crystal & space group & theory & remark & net magnetization [μB/atom] \\
\hline
BaHgS2 & Pmc21 & r2SCAN & - & 0.0 \\
CaMg₂AsP & P2/c & r2SCAN & - & 0.0 \\
Tl₂CdO₂ & R-3m & HSEsol & - & 0.0 \\
Cs2Rb2(BF4)2Te & R-3m & r2SCAN & - & 0.0 \\
NaNi₂SnTe₂ & P-6m2 & r2SCAN & - & 0.0 \\
MgHf₄C₃N₂ & R-3m & r2SCAN & - & 0.0 \\
ordered Mg₀.₇₅Cd₀.₂₅VF₄ & Imm2 & r²SCAN+U & the magnetic order is undecided & 0.0 \\
SiC (carborundum) & Pnma & r2SCAN & - & 0.0 \\
Bi₂Hf₂₄Zr₁₁Ge₁₁O₉₆ & C2 & r2SCAN & - & 0.0 \\
CsRb₂Pd₄Sn₂ & Fmm2 & r²SCAN+rVV10 & the magnetic order is undecided & 0.1 \\
La₂AgAlB₉ & I4/mmm & r2SCAN & - & 0.0 \\
ZrAuIn & F-43m & r2SCAN & - & 0.0 \\
MnAuTe₄ & P2₁/c & r2SCAN & - & 0.0 \\
MgHg2Te3 & P3m1 & r²SCAN+rVV10 & - & 0.0 \\
rhombohedral perovskite BiAlO₃ & - & HSE06 & - & 0.0 \\
Hg₂ZnBr₂Cl₂ & C2 & r²SCAN+rVV10 & - & 0.0 \\